Computed values

Calculations on a neutral Li vacancy (next to 3 Li and 3 N) in Li6NCl3 [P-3m1] (40-atom cell, from the pure elements) with HSE06 (remark: doubtful: it includes the strain energy of another functional's geometry) yield a formation enthalpy of 1.90 eV.
Calculations on a neutral Ga self-interstitial in Ga3CaBa3 [P63/mmc, No. 194] (42-atom cell, from the pure elements) with r2SCAN+SOC (remark: doubtful: it includes the strain energy of another functional's geometry) yield a formation enthalpy of 0.40 eV.
With MACE-MPA-0 (machine-learned potential), we obtain for a neutral vacancy on the Mg sublattice in MgCaF4 [C2/c, No. 15] (24-atom cell, from the pure elements) a formation enthalpy of 11.26 eV.
Calculations on a neutral Au vacancy in AuInTe2 [Pbcn] (32-atom cell, from the pure elements) with r2SCAN+D3(BJ) (remark: doubtful) yield a formation enthalpy of 0.63 eV.
Calculations on a neutral vacancy on the Zr sublattice in ZrY2O5 [C2/c, No. 15] (32-atom cell, from the pure elements) with PBEsol (remark: doubtful: the cell, or its vacuum, may be too small for this result) yield a formation enthalpy of 15.29 eV.
Calculations on a neutral vacancy on the Sr sublattice in ZnAu7Sr2 [P-4m2, No. 115] (30-atom cell, from the pure elements) with HSE06 (remark: doubtful: it includes the strain energy of another functional's geometry) yield a formation enthalpy of 3.32 eV.
With r2SCAN, we obtain for a neutral vacancy on the Sn sublattice (13-fold site) in Sn2Au3Yb2 [C2/m, No. 12] (42-atom cell, from the pure elements) a formation enthalpy of 1.14 eV.
With GAM, we obtain for a neutral vacancy on the Sc sublattice (site 3 of 3) in Sc3YC2S2 [P3m1, No. 156] (32-atom cell, from the pure elements) (remark: doubtful: it includes the strain energy of another functional's geometry) a formation enthalpy of 5.71 eV.
Calculations on a neutral vacancy on the Mn sublattice in MnSr2Si2O7 [P-421m, No. 113] (48-atom cell, from the pure elements) with r2SCAN yield a formation enthalpy of 4.78 eV.
Calculations on a neutral Mg self-interstitial in SnGaMg14 [Amm2, No. 38] (32-atom cell, from the pure elements) with LDA (remark: doubtful: it includes the strain energy of another functional's geometry) yield a formation enthalpy of 1.14 eV.
Calculations on a neutral Rh-on-Pt antisite (4-fold site) in Ca2RhPt3Sn4 [P-4m2] (30-atom cell, from the pure elements) with r2SCAN yield a formation enthalpy of 0.08 eV.
Calculations on neutral antisite Sn on the S sublattice (site 2 of 3) in SnZr2S6 [P-3m1, No. 164] (36-atom cell, from the pure elements) with r2SCAN+rVV10+SOC yield a formation enthalpy of 2.20 eV.
With LDA, we obtain for a neutral vacancy on the N sublattice (site 3 of 4) in ordered Sc0.5Al0.5N [P2/m, No. 10] (32-atom cell, from the pure elements) (remark: doubtful: it includes the strain energy of another functional's geometry) a formation enthalpy of 4.28 eV.
With HSE06, we obtain for a neutral Cd vacancy (site 4 of 6) in MgCd6Se6Te [R3m] (42-atom cell, from the pure elements) (remark: doubtful: it includes the strain energy of another functional's geometry) a formation enthalpy of 4.56 eV.
Calculations on a neutral Zn vacancy (site 4 of 8) in Zn8S3Se3Te2 [P3m1] (48-atom cell, from the pure elements) with r2SCAN yield a formation enthalpy of 3.25 eV.
Calculations on a neutral vacancy on the Zn sublattice in ZnFr2Te2 [C2/c, No. 15] (30-atom cell, from the pure elements) with r2SCAN yield a formation enthalpy of 2.74 eV.
With N12, we obtain for a neutral S self-interstitial in GaHfS [P4/nmm, No. 129] (48-atom cell, from the pure elements) (remark: doubtful: it includes the strain energy of another functional's geometry) a formation enthalpy of 0.94 eV.
Calculations on a neutral vacancy on the Cu sublattice in Cu4PtNb [F-43m, No. 216] (24-atom cell, from the pure elements) with PET-OMAD-S (machine-learned potential) yield a formation enthalpy of 0.78 eV.
Calculations on a neutral vacancy on the Zn sublattice in Zn2KCsAs2 [P-3m1, No. 164] (24-atom cell, from the pure elements) with PET-OMAD-S+D3(BJ) (machine-learned potential) yield a formation enthalpy of 1.88 eV.
With HSE06, we obtain for a neutral vacancy on the Cr sublattice in Cr2WTa [P4/mmm, No. 123] (32-atom cell, from the pure elements) (remark: doubtful: it includes the strain energy of another functional's geometry) a formation enthalpy of 2.16 eV.
Calculations on a neutral vacancy on the Zr sublattice (site 5 of 5) in Zr4CN3 [P-1, No. 2] (32-atom cell, from the pure elements) with HSE06 (remark: doubtful: it includes the strain energy of another functional's geometry) yield a formation enthalpy of 3.22 eV.
Calculations on a neutral vacancy on the Os sublattice in skutterudite Os4LaAs12 (34-atom cell, from the pure elements) with PBEsol yield a formation enthalpy of 2.55 eV.
With r2SCAN, we obtain for a neutral vacancy on the Ag sublattice (next to 2 Zn) in Zn2Ag5Ca2 [P4/mmm, No. 123] (36-atom cell, from the pure elements) a formation enthalpy of 0.58 eV.
Calculations on a neutral vacancy on the Co sublattice in Co2Na5S4Br [I4mm, No. 107] (36-atom cell, from the pure elements) with MACE-MPA-0 (machine-learned potential) yield a formation enthalpy of 0.63 eV.
With PBEsol, we obtain for a neutral Y vacancy in Y2TiNbGe2 [P-4m2] (24-atom cell, from the pure elements) a formation enthalpy of 3.52 eV.
Calculations on neutral antisite Ni on the Cu sublattice in CuNiRu2 [P2/m, No. 10] (32-atom cell, from the pure elements) with MACE-MPA-0 (machine-learned potential) yield a formation enthalpy of -0.36 eV.
With OFR2, we obtain for a neutral vacancy on the Co sublattice (site 1 of 4) in NiCo4WSi9 [R3m, No. 160] (45-atom cell, from the pure elements) (remark: doubtful: it includes the strain energy of another functional's geometry) a formation enthalpy of 2.65 eV.
Calculations on a neutral Si-on-Ti antisite in HfTiSi4 [Pmma] (48-atom cell, from the pure elements) with PBEsol yield a formation enthalpy of 4.30 eV.
With WC, we obtain for neutral antisite Pd on the Al sublattice in AlGa3Ni3Pd [R3, No. 146] (32-atom cell, from the pure elements) (remark: doubtful: it includes the strain energy of another functional's geometry) a formation enthalpy of 1.67 eV.
Calculations on a neutral vacancy on the O sublattice (next to 2 Nb and 1 V) in NbVO4 [Pmma, No. 51] (24-atom cell, from the pure elements) with mBEEF (remark: doubtful: it includes the strain energy of another functional's geometry) yield a formation enthalpy of 5.75 eV.
With HSE06, we obtain for neutral antisite vanadium on the Ta sublattice in VTaO5 [Pmc21, No. 26] (28-atom cell, from the pure elements) (remark: doubtful: it includes the strain energy of another functional's geometry) a formation enthalpy of 1.66 eV.
Calculations on a neutral vacancy on the P sublattice in IrMgP [Pnma, No. 62] (24-atom cell, from the pure elements) with r2SCAN yield a formation enthalpy of 1.06 eV.